Simulation summary

Formula  Space group  Case  Theory  Average nearest-neighbour interatomic distance [Å]  Thickness t measured between outermost atomic centres [Å]  Lattice parameter along the a axis [Å]
TiSSe  P63mc  sheet, 1 layer  PBE+D3(BJ)  2.472  3.128  3.376
GeBi2S2Te2  R3m, rhombohedral  sheet, layer count 1  rev-vdW-DF2  2.871  10.69  4.130